According to rev-vdW-DF2, PbSnBr2I2 (Pm) (remark: doubtful) has a m_h* (harmonic average over directions) of 2.440 mₑ.